Calculated properties

r²SCAN gives Ca on C's site in 4H-SiC in P63mc (4H polytype, hexagonal (h) C site, charge +3, 1 unpaired electron, Ca relaxed off the site) (remark: rough, as its electronic state depends on the k-points) a Ca self-force constant along the softest principal axis of 5.1 eV/Å², a Ca self-force constant in the principal direction of intermediate stiffness of 14.3 eV/Å² and a largest eigenvalue of the on-site force-constant matrix of Ca of 21.2 eV/Å².